Within PBEsol, Ag3Co3Al [R3m, rhombohedral] is found to have a magnetization M of 0.50 μB/atom.
Within PBEsol, Zr4B3C [Pm-3m, cubic] is found to have a R(589 nm) of 47.24 % and an extinction coefficient κ (λ = 193 nm) of 1.999.
Ga3SbAs4 [P3m1, trigonal] was studied in PBEsol, where its heat of formation equals -0.08 eV per atom.
Mg2Gd [Fd-3m, cubic] was studied in PBEsol, where its magnetization M equals 2.52 μB/atom.
Mg2In3MnS8 [R-3m] (at 1.5 GPa) was studied in HLE17, where its electronic density of states near the Fermi level (within about 0.4 eV) equals 0.161 states/eV per atom, its DOS spin polarization near E_F equals 95.41 % and its maximum local spin moment equals 4.210 μB.
Within r²SCAN, Li3PSe4 [I-42m] is found to have a m_e* of 1.07 m₀.
Within r²SCAN, In2HfBr2I4 [C2/m, monoclinic] (-1.5% (100) biaxial strain) is found to have a directional harmonic mean hole mass ⟨1/m_h*⟩⁻¹ of 0.689 m₀, a total energy per atom referenced to zero strain of 1.542 meV/atom and a mean in-plane stress σ_∥ (positive = tensile) of -0.419 GPa.
Within PBEsol, GaSiSbN4 [R3, rhombohedral] is found to have a directional harmonic mean hole mass ⟨1/m_h*⟩⁻¹ of 1.456 m₀.